{"formula": "Si(110) with adsorbed H covering the rest of the surface", "case": "band of the Si-H stretch of SiH bonded to Ge and two Si (one mode per cell) at the reacting site before the step Cl* + H* → HCl(g) (at two bonded surface atoms (Si-Cl and Ge-H)), slab model with a cell area of 1.3 nm²", "xc": "PBEsol", "harm. freq. [1/cm]": 2093}
{"formula": "an isolated pair of neutral Os and Bi atoms", "case": "lowest electronic state found, head-on collision, by centre-of-mass energy", "xc": "scalar-relativistic LDA", "remark": "not checked against measurements; lacks spin-orbit coupling, which matters here", "minimum interatomic separation R_min in a collision at 1 eV [angstrom]": 1.926, "minimum interatomic separation R_min in a collision at 3 eV [angstrom]": 1.873, "minimum interatomic separation R_min in a collision at 10 eV [angstrom]": 1.747, "minimum interatomic separation R_min in a collision at 30 eV [angstrom]": 1.560, "minimum interatomic separation R_min in a collision at 100 eV [angstrom]": 1.297}